Q: What does optB86b-vdW on r²SCAN geometries give for Ge solute in titanium diboride (TiB₂) in P6/mmm, No. 191 (element-rich limits at μ_i = μ_i(pure element) or where a vacancy formation energy reaches zero, other compounds neglected) (remark: not checked against measurements; may not be converged with the cell's size; this route is in doubt)?
A: The Q_int (equilibrium, Ti-rich, from the most stable site) is 10.29 eV and the Q_int (equilibrium, B-rich, from the most stable site) is 9.20 eV.

Q: What does HSE06 ΔSCF on r²SCAN+rVV10 geometries give for a Se atom (in C5H14OSbSeSi; bonded to Si and Sb) of the adsorbed product of the step O-Sb(OEt)2* + Se(SiMe3)2 → O-Sb(OEt)(Se(SiMe3))* + SiMe3(OEt) (earlier: Sb(OEt)3 binds at O-H and loses OEt as EtOH) on (101) face of alpha-cristobalite SiO₂ carrying 4.9 hydroxyls per square nanometre as single silanols (surface coverage 0.61 nm⁻²) (remark: its lab check passed, but had no case like this; its calibration, in a metal, may not carry over; the product may have lower forms; less sure, as electrons probably drifted into a level that the hole pulls down)?
A: The Se 3d5/2 binding energy (referenced to the vacuum level of the adsorbate-free surface, calibrated to one measured line) is 59.90 eV.

Task: estimate the DD-r²SCAN result for the oxygen-vacancy pair (Oᵢ–V(Si)) in zinc blende SiGe (ordered alloy, total magnetic moment 0 μB for q = 0 and 1 μB for q = -1) (remark: the same atoms are lower as another defect; such barriers missed their lab check, and real ones can be far lower).
Answer: ΔE_b for e⁻ capture (Marcus), initial charge state 0 0.66 eV and Marcus barrier height for hole trapping at the defect with charge -1 0.29 eV

Q: What does harmonic transition-state theory on rev-vdW-DF2 give for chd(ads) → cyclo[CH₂CHCHCHCHCH](ads) + H(ads) on F-precovered Ru(0001) (11.8 F per nm²) (1.02 nm² cell, chd: 1,3-cyclohexadiene) (remark: this method missed its lab check on clean surfaces' barriers; includes a transfer of charge that depends on the cell, and is probably overstated; the barrier may be too low, as DFT didn't follow the whole path; may be too fast, as any rise to the separated fragments isn't counted)?
A: The log10 of the forward rate coefficient in s⁻¹ at 200 °C is 5.9, the log10 of the forward rate coefficient in s⁻¹ at 300 °C is 6.9 and the log10 of the forward rate coefficient in s⁻¹ at 400 °C is 7.7.

Q: What does harmonic transition-state theory on optB88-vdW//rev-vdW-DF2 give for the elementary step HCOOH* → HCO* + OH* over Mo(321) in the presence of 1.2 preadsorbed C₆H₆ species per nm² (1.67 nm² of surface per periodic cell) (remark: the same calculation in rev-vdW-DF2 missed its lab check on clean surfaces' barriers; any barrier to entering the layer is left out)?
A: The log10 of the reactive sticking probability at 300 °C, assuming no blocking by the layer is 0.0.

Task: estimate the B3LYP-D4/C-PCM result for the transition state in the aqueous cleavage of the Ge-Si bond of Ge(SiH3)3-SiH3 (a cluster model of SiGe) by HF2⁻ with NH4⁺ (3 further explicit waters, etchant at 1 mol/L, its parts already together, direct path with no adduct; at this point: Ge-F forms, Si-F forms, Ge-Si breaks and H transfer).
Answer: r(Ge–Si_leaving) 3.276 Å, absolute value of the imaginary frequency 423 cm-1, bond-forming Ge–F distance 1.943 Å and angle between the incoming and leaving groups at the reaction center 174 deg

Q: What does optB88-vdW on rev-vdW-DF2 geometries give for an ordered monolayer of the carboxylic acid C5H10O2 (R-COOH → RCOO* + ½ H2, R = butyl) on bare WC(0001), ending in W (coverage 5.47 molecules nm⁻², 2 per surface cell) (remark: this kind of calculation missed its lab check; such changes were mostly too negative; noisy by about 0.05 eV; a carboxylate has bent over, and binds through its carbon too)?
A: The work-function modification Δϕ due to the coating is -1.18 eV.

Task: estimate the PBEsol on HSE06 geometries result for the germanium-gold pair (GeSi–AuSi) in elemental silicon-I (charge +1, spin 1, about Cs symmetry, nucleus: Si with 4 Si at 2.35 to 2.36 Å, 5.87 Å from the atom with the most spin) (remark: the ground state is unsure; the isotropic part lacks core polarization).
Answer: isotropic ²⁹Si hyperfine parameter A_iso -6.82 MHz and b(²⁹Si) (A∥ = a + 2b) -1.85 MHz

Q: What does r²SCAN+rVV10 give for a neutral As atom on N's site in clean AlN(000-1)-2×2 with Al adatoms (1.00 nm² cell)?
A: The mean length of the As atom's bonds to the host (in the top atomic layer (a site that bears an adatom)) is 2.46 Å, the mean arsenic–host bond length at a threefold site in the top atomic layer is 2.36 Å, the d_mean of the As–host bonds, As in the 3rd atomic layer is 2.32 Å and the mean length of the As atom's bonds to the host in the fifth atomic layer is 2.24 Å.

Q: What does RPBE//r²SCAN+rVV10 give for the reaction CH3* + H* → CH4(g) (recombinative desorption) at two bonded surface atoms (Ga-CH3 and N-H) on GaN(101̄0), otherwise clean, with a single In in the closest top site of the same kind not bonded to the site (cell cross-section 1.32 nm² parallel to the surface) (remark: r2SCAN+rVV10 missed its lab check on barriers)?
A: The activation energy is 2.36 eV and the barrier for the back reaction of the adsorbed products is 1.18 eV.

Q: What does HSE06 (relaxed in HSE06) give for amorphous indium aluminum zinc oxide (In:Al:Zn = 3:1:2 in atomic ratio) with interstitial hydrogen (E_F at the CBM, referenced to ½H₂) (remark: a learned potential made the glass; not checked against measurements)?
A: The site-to-site variation (standard deviation) of ΔH_f for the defect with charge +1 is 0.27 eV and the formation energy standard deviation across sites (charge -1, -1 state restricted to the hydride) is 0.25 eV.

Q: What does LC-ωPBE-D3(BJ)/SMD//B3LYP-D4 give for the Br₂-induced oxidation in water of the Al–N linkage in an Al(OH)₂(H₂O)–NH₂ cluster representing AlN (with 3 extra water molecules treated explicitly, 1 mol L⁻¹ etchant, oxidation via a multistep mechanism) (remark: this method missed its lab check; no saddle was found, so a constrained structure stands in for it; includes the metal's uptake of water; the metal may hold too few waters)?
A: The Gibbs energy change from the separated reactants to transition state 2 (Br–Br bond scission) at 25 °C is 36.7 kJ mol⁻¹.

Task: estimate the r²SCAN with HSE06 band edges result for an iridium atom occupying a lanthanum lattice site (IrLa) in A-type lanthanum(III) oxide (remark: the carriers may be the host's own; a charge may not be stable; a further charge may be stable).
Answer: most positive stable charge state 4 e

Q: What does ωB97X-D3(BJ) give for the MoO₂Cl₂ + GeH₄ → MoH(O)₂Cl + GeH₃Cl ligand-exchange transition state in the gas phase (singlet PES)?
A: The r(Ge–Cl) for the bond being formed is 2.49 Å and the MBO of the forming Ge–Cl bond is 0.48.

Q: What does HSE06 give for the magnesium-magnesium pair (MgB–MgB) in boron nitride (BN) in F4̄3m, No. 216 (charge 0, spin 1, about C2v symmetry, nucleus: B with 4 N at 1.47 to 1.59 Å, 1.47 Å from the atom with the most spin, mean of 2 alike) (remark: probably depends on the cell's size; in a test radical the isotropic part was over 25% off the all-electron value)?
A: The isotropic component of the boron-11 hyperfine interaction is -10.1 MHz and the axial part b of the boron-11 hyperfine tensor (where A∥ = a + 2b) is 1.20 MHz.

Q: What does HSE06 give for a gold atom occupying an aluminum lattice site (AuAl) in alpha-aluminium oxide in R3̄c, No. 167 (charge +1, spin 1/2, about C1 symmetry, nucleus: O with 3 Al at 1.91 to 2.08 Å and 1 Au at 2.01 Å, 2.01 Å from the atom with the most spin)?
A: The oxygen-17 hyperfine interaction tensor eigenvalue closest to zero is -8.75 MHz, the principal component of A(¹⁷O) with the second-largest magnitude is -8.80 MHz, the largest-magnitude principal value of the ¹⁷O hyperfine tensor is -29.7 MHz and the core spin-polarisation contribution to A_iso(¹⁷O) is 5.15 MHz.

Task: estimate the r²SCAN+rVV10 with HSE06 band edges result for Mn on Zn's site in MgZnSe2 in P-4m2 (an ordered alloy) (remark: not converged with the cell's size; less sure for a partly filled d or f shell; the host's gap may be too narrow; this method missed its lab check).
Answer: (1+/0) CTL above the VBM 0.18 eV and (1+/0) CTL below the CBM 2.76 eV

Task: estimate the r²SCAN result for a regular Si-Si bond with 2 added H atoms near the SiO₂/Si₀.₇₅Ge₀.₂₅(001) interface, Si₀.₇₅Ge₀.₂₅ strained to Si (d_int = 1.5 Å (in Si₀.₇₅Ge₀.₂₅, from interface #1)) (remark: one site in one model; its depth differs with its charge; this method missed its lab check).
Answer: relaxed Si-H bond length, charge 0 1.475 Å, harmonic Si-H bond-stretching frequency, q = 0 2258 cm-1, anharmonically corrected Si-H stretching frequency, q = 0 2194 cm-1, harmonic Si-D stretch wavenumber at charge state 0 1625 cm-1 and anharmonic Si-D LVM wavenumber, q = 0 1591 cm-1

Task: estimate the HSE06 on r²SCAN geometries result for an O atom (bonded to 2 Ga and 1 Zn at 1.87 to 1.90 Å) in amorphous oxide of Ga and Zn in the atomic ratio 1:2 (quenched, defect-free, sample ID 5) (remark: such values missed their lab check; a learned potential made the glass).
Answer: ¹⁷O QCC (C_Q) 4.71 MHz

Task: estimate the r²SCAN+rVV10//rev-vdW-DF2 result for the reaction H2O* + I* → HI* + OH* on Al-terminated NiAl(100) (remark: not checked against measurements).
Answer: reaction energy for separately adsorbed reactants and products 1.06 eV

Task: estimate the r²SCAN result for an O atom (bonded to 2 Ga and 1 Zn at 1.84 to 1.95 Å) in amorphous In-Ga-Zn-O (In:Ga:Zn = 2:3:1) (quenched, defect-free, sample ID 3) (remark: such values missed their lab check; a learned potential made the glass).
Answer: ¹⁷O QCC (C_Q) 4.87 MHz and η (EFG) 0.60

Q: What does r²SCAN+rVV10 give for a free-standing (101) film of 6 cation layers cut from anatase (I41/amd) TiO2 (2×1 cell, bare, doped with 2 La for Ti and 1 O vacancy per 39 Å² cell, dopants in the outermost cation layer) (remark: not checked against measurements)?
A: The effective coordination number averaged over La sites is 5.65, the mean La–ligand bond length is 2.454 Å, the mean QTAIM charge of La is 2.18 e, the shortest La–La distance is 3.80 Å, the shortest La–vacancy distance d(La–V_O) is 0.39 Å and the bond-vector change averaged over bonds far from the dopants is 0.02 Å.

Q: What does LAK on r²SCAN geometries give for an O atom (bonded to 2 In and 2 Zn; to 2 In and 1 Zn without the defect; 2.82 Å from the defect) at interstitial H (charge -1; as a hydroxyl; nearest metals Zn at 2.4 Å, Ga at 2.5 Å, Zn at 2.6 Å, Ga at 2.6 Å and In at 3.1 Å) in amorphous In-Ga-Zn-O (In:Ga:Zn = 1:4:1) (remark: such values missed their lab check; a learned potential made the glass; metals trap two of the electrons, and in HSE06 such forms are almost never as stable as charge +1; includes a lasting rearrangement of the glass)?
A: The ¹⁷O QCC (C_Q) is 3.28 MHz.

Q: What does HSE06 give for polar orthorhombic (Pca21) Hf₀.₅Zr₀.₅O₂ with Y on 12.5% of the cation sites and Mo on 6.25% of the cation sites (zero external stress, random alloy modelled by one Hf₁₃Zr₁₃Y₄Mo₂O₆₄ SQS)?
A: The one third of the trace of the static dielectric tensor at fixed strain is 25.0, the ε_aa(0) at fixed strain, a being the long axis is 19.7, the low-frequency dielectric constant along [010], clamped cell is 27.5 and the ε_33^S (static, polar axis c) is 27.7.

Q: What does HSE06 ΔSCF on r²SCAN+rVV10 geometries give for a Mo atom (in F4Mo; bonded to 4 F, and to 2 O of the surface) of the adsorbed product of the step O-H* + O-MoF5* → (O)2MoF4* + HF (earlier: MoF6 binds at O-H and loses F as HF) on amorphous InGaZnO₄ with 6.9 OH groups/nm² (surface coverage 0.86 nm⁻²) (remark: its lab check passed, but had no case like this; one small patch, and a learned potential made the glass; the surface is metastable, as it has a lower form; its calibration, in a metal, may not carry over; the product may have lower forms; less sure, as electrons probably drifted into a level that the hole pulls down; functionals disagree widely; less sure for a transition metal in a compound)?
A: The Mo 3d5/2 binding energy (referenced to the vacuum level of the adsorbate-free surface, calibrated to one measured line) is 239.62 eV.

Task: estimate the r²SCAN result for Sn at a Cu site of the [001] Σ5 (310) symmetric tilt grain boundary in θ-CuAl₂ (A = 0.91 nm² per solute) (remark: not checked against measurements).
Answer: minimum segregation energy over all sites, relative to a substitutional site in bulk CuAl₂ (negative if bound) -0.34 eV

Task: estimate the r²SCAN result for titanium on the Al sublattice at the Σ3 (111)[11̄0] symmetric tilt grain boundary in RuAl with the CsCl structure (6.49 solutes per nm² of boundary) (remark: the solute's site lies off the boundary plane).
Answer: min. Ti-Ru interatomic distance, d_min 2.57 Å, min. Ti-Al interatomic distance, d_min 3.00 Å, net Bader charge of the Ti solute atom 1.45 e and increase in normal expansion over the pure, solute-free grain boundary 0.07 Å

Task: estimate the PBEsol on HSE06 geometries result for a carbon-vacancy complex (VGe–CGe) in diamond-cubic germanium (at the measured lattice, charge -3, spin 1/2, about Cs symmetry, nucleus: Ge with 1 C at 1.99 Å and 3 Ge at 2.49 to 2.51 Å, 1.99 Å from the atom with the most spin, mean of 3 alike).
Answer: atomic spin population (Voronoi partitioning) 0.003 electrons

Q: What does r²SCAN give for the yttrium-phosphorus pair (YGe–PGe) in α-quartz germanium oxide in P3₁21, No. 152 (charge 0, atom: O with 1 P at 1.49 Å and 1 Y at 2.20 Å, 1.5 Å from the defect)?
A: The O Bader charge q (ground state) is -1.51 e and the defect-induced change in the Bader charge on oxygen is -0.25 e.

Q: What does optB88-vdW on rev-vdW-DF2 geometries give for an ordered monolayer of the thiol C11H22S (R-SH → RS* + H*, R = undec-10-enyl, H* on a surface anion) on bare monoclinic HfO2(001) (remark: this kind of calculation missed its lab check; at one density or more, includes a rearrangement of the surface)?
A: The optimal packing density in terms of energy per molecule, comparing 2.53 and 3.79 is 2.53 molecules/nm².

Q: What does r²SCAN-D4/SMD//B3LYP-D4 give for the rupture of the Ge–N bond of GeF₃-NHGe(OH)₃ (a molecular model of the oxidised surface of germanium nitride) by the HF₂⁻ anion in water (3 additional explicit water molecules, 1 M etchant, associative mechanism) (remark: this method missed its lab check)?
A: The TS4 free energy relative to the separate reactants at 25 °C (Ge-F forms, H transfer) is -43.2 kJ mol⁻¹, the ΔG(INT4) vs. separated reactants (adduct, 25 °C) is -105.9 kJ mol⁻¹, the G_rel of the fifth TS (2 H transfers) at 25 °C, referenced to the free reactants is -89.3 kJ mol⁻¹, the relative free energy ΔG of the adduct IM5 at 25 °C (separated reactants taken as zero) is -108.4 kJ mol⁻¹, the Gibbs energy of the sixth transition state relative to the separated reactants (Ge-N breaks and H transfer, 25 °C) is -54.6 kJ/mol and the Gibbs free energy change from the separated reactants to the product complex at 25 °C is -128.4 kJ mol⁻¹.

Q: What does HSE06 give for the strontium-carbon pair (SrZr–CO) in monoclinic zirconium oxide (charge +1, spin 1/2, on the O site with 3 Zr at a mean 2.09 Å, about C1 symmetry, nucleus: Sr with 6 O at 2.31 to 2.44 Å and 1 C at 2.54 Å, part of the defect, 2.54 Å from the atom with the most spin) (remark: this charge is never the stable one)?
A: The ⁸⁷Sr quadrupolar coupling constant C_Q is 86.8 MHz, the quadrupole asymmetry parameter is 0.40, the atomic spin population (Voronoi partitioning) is 0.013 electrons, the PAW-sphere s spin population of the atom is -0.001 electrons, the N_p↑ − N_p↓ in the atom's PAW sphere is 0.001 electrons and the d-projected spin magnetization within the atom's PAW sphere is 0.011 electrons.